PBEsol gives the band of the O-H stretch of hydrogen-bonded OH bonded to Si (the highest in wavenumber of 3 such; one mode per cell) at the reacting site after the step O-SiMe3* + Sn(NMe2)4 → O-Sn(NMe2)3* + SiMe3(NMe2) (earlier: SiMe3(NMe2) binds at O-H and loses NMe2 as HNMe2) on hydroxylated (101) face of α-cristobalite SiO2 with 4.9 OH nm⁻² present as single silanols (1.6 nm² supercell) (remark: the product may have lower forms) an avg. bond length (stretching bonds) of 0.994 Å.